formula  case  functional  remark  reaction threshold energy from thermochemistry at 0 K [eV]
gas-phase dissociative ionization e⁻ + Ti(NHMe)(OMe)3 → Ti(OMe)3 + NHMe⁺ (rearranged) + 2 e⁻  -  ωB97M-V//ωB97X-D3(BJ)  not checked against measurements  8.97
gas-phase dissociative ionization e⁻ + Me2O → CH2OMe⁺ + H + 2 e⁻  parent molecule: dimethyl ether  ωB97M-V//ωB97X-D3(BJ)  -  10.99
gas-phase S⁺ formation via e⁻ + SeS → Se + S⁺ + 2e⁻  -  CCSD(T)//ωB97X-D3(BJ)  not checked against measurements  13.92
gas-phase dissociative ionization e⁻ + GeMe2(OMe) → GeMe(OMe)⁺ + CH3 + 2 e⁻  -  CCSD(T)//ωB97X-D3(BJ)  not checked against measurements  9.83
loss of Cl⁻ from CH2ClBr on gas-phase electron attachment to leave neutral CH2Br  -  PBE0-D3(BJ)//ωB97X-D3(BJ)  not checked against measurements  -0.18
gas-phase ion-pair formation e⁻ + MoO2EtCl → Mo(O)EtCl⁺ + O⁻ + e⁻  -  r2SCAN-D4//ωB97X-D3(BJ)  not checked against measurements  12.59
gas-phase ion-pair formation e⁻ + BCl3(PMe3) → BCl2(PMe3)⁺ + Cl⁻ + e⁻  -  ωB97M-V//ωB97X-D3(BJ)  not checked against measurements  6.44
gas-phase dissociative electron attachment e⁻ + MeNH2 → NHMe + H⁻  parent molecule: methylamine  PBE0-D3(BJ)//ωB97X-D3(BJ)  not checked against measurements  3.46
gas-phase dissociative ionization e⁻ + AsMe2 → AsMe⁺ + CH3 + 2 e⁻  -  B2GP-PLYP-D3(BJ)//ωB97X-D3(BJ)  not checked against measurements  11.02
gas-phase dissociative electron attachment e⁻ + CrMe2 → CrMe⁻ + CH3  -  r2SCAN-D4//ωB97X-D3(BJ)  not checked against measurements  1.56
gas-phase dissociative ionization e⁻ + AlH(vinyl) → Al(vinyl)⁺ + H + 2 e⁻  -  r2SCAN-D4//ωB97X-D3(BJ)  not checked against measurements  9.79
gas-phase ion-pair formation e⁻ + tmeda → (CH3)2NCH2CH2⁺ (rearranged) + NMe2⁻ + e⁻  parent molecule: tetramethylethylenediamine  CCSD(T)//ωB97X-D3(BJ)  not checked against measurements  7.49
gas-phase dissociative electron attachment e⁻ + HfCp(OMe)3 → Hf(OMe)3 + Cp⁻  -  r2SCAN-D4//ωB97X-D3(BJ)  not checked against measurements  2.28
electron-attachment-induced fragmentation of vapor-phase CF2Br2 into CFBr2⁻ and neutral F  -  B2GP-PLYP-D3(BJ)//ωB97X-D3(BJ)  not checked against measurements  2.46
dissociative ionization of gaseous Ga(CF3)3 by electron impact to give Ga(CF3)2 + CF3⁺ + 2 e⁻  -  B2GP-PLYP-D3(BJ)//ωB97X-D3(BJ)  not checked against measurements  11.98
gas-phase dissociative electron attachment e⁻ + Bi(OMe)3 → Bi(OMe)2 + OCH3⁻  -  B2GP-PLYP-D3(BJ)//ωB97X-D3(BJ)  not checked against measurements  1.30
the gas-phase dissociative electron attachment e⁻ + NbO2Cl → NbOCl⁻ + O  -  CCSD(T)//ωB97X-D3(BJ)  not checked against measurements; some of this molecule's thresholds have a large triples correction  5.17
gas-phase dissociative ionization e⁻ + RuCpEt(CO) → RuCp(CO) + C2H5⁺ + 2 e⁻  -  B2GP-PLYP-D3(BJ)//ωB97X-D3(BJ)  not checked against measurements  11.28
ionizing electron–GeCl2(NH2)2 collision in the gas phase that yields the GeCl2(NH2) cation, a neutral NH2 fragment and 2 free electrons  -  ωB97M-V//ωB97X-D3(BJ)  not checked against measurements  11.28
dissociative electron attachment to gas-phase SiH2(OH)2 forming OH⁻ and SiH2(OH)  -  ωB97M-V//ωB97X-D3(BJ)  not checked against measurements  3.92
the gas-phase dissociative electron attachment e⁻ + MnMe2 → MnMe⁻ + CH3  -  B2GP-PLYP-D3(BJ)//ωB97X-D3(BJ)  not checked against measurements  1.90
loss of H⁻ from SbHBr on gas-phase electron attachment to leave neutral SbBr  -  PBE0-D3(BJ)//ωB97X-D3(BJ)  not checked against measurements  1.85
the gas-phase dissociative electron attachment e⁻ + SnHCl → SnH⁻ + Cl  -  B2GP-PLYP-D3(BJ)//ωB97X-D3(BJ)  not checked against measurements  2.74
gas-phase dissociative ionization e⁻ + SbMe2(NCO) → SbMe(NCO) + CH3⁺ + 2 e⁻  -  CCSD(T)//ωB97X-D3(BJ)  not checked against measurements  12.33